Computed values

According to LDA, Ge1 Se6 Sn2 in R-3, rhombohedral has a theoretical energy band gap of 0.23 eV.
According to SCAN+rVV10, Lu1 Mo1 N2 in R-3m, rhombohedral (on the lattice of ScMoN2) has a theoretical energy band gap of 0.00 eV.
At the HSE06 level, Al2 As1 P1 in P-4m2, tetragonal shows a theoretical energy band gap of 1.91 eV.
According to HSE06+D3, C6H2F4O2 in P21/c (at 1.5 GPa) has a theoretical energy band gap of 4.32 eV.
At the HSE06 level, CNAS (Ca₃Al₃Si₂NbO₁₄) shows a theoretical energy band gap of 5.60 eV.
According to B3LYP, Cs2InBiI6 in R3 (+0.75% shear strain between [1-100] and [0001]) has a theoretical energy band gap of 1.26 eV.
At the HSE06 level, Au1 Cu2 Pd6 Sn3 in Pmmm, orthorhombic (-2.25% biaxial strain in the (010) plane) shows a theoretical energy band gap of 0.00 eV.
According to PBEsol, Hg3 Mg5 S7 Se1 in P3m1, trigonal (+2% biaxial strain in the (0001) plane) has a theoretical energy band gap of 0.59 eV.
At the HSE06 level, Cl6 K1 Na2 Y1 in R3, rhombohedral (-1.5% biaxial strain in the (0001) plane) shows a theoretical energy band gap of 6.87 eV.
According to PBEsol+DMFT, cubic potassium manganese trichloride has a theoretical energy band gap of 4.41 eV.
According to HSE06, Cr1 Nb3 in Immm, orthorhombic has a theoretical energy band gap of 0.00 eV.
According to revTPSS, Li2HgGeS2Se2 in Fmm2 (on the lattice of Li2HgSiS2Se2) has a theoretical energy band gap of 1.37 eV.
At the r2SCAN level, indium monoantimonide (-1.6% biaxial strain in the (110) plane) (remark: doubtful: the gap is so narrow that the bands may be crossed or inverted) shows a theoretical energy band gap of 0.08 eV. Experiment gives unstrained InSb (cubic, F-43m) a band gap of 0.18 eV (300 K).
According to MS1, Nb1 Pt1 Se8 Sn2 in P2/m, monoclinic (on the lattice of NbSn2PtS8) has a theoretical energy band gap of 0.00 eV.
At the WC level, Al1 Fe7 in I4/mmm, tetragonal shows a theoretical energy band gap of 0.00 eV.
At the DD-PBE0 level, Bi1 In2 La1 O6 in Pmn2₁, orthorhombic (+1% biaxial strain in the (010) plane) shows a theoretical energy band gap of 4.16 eV.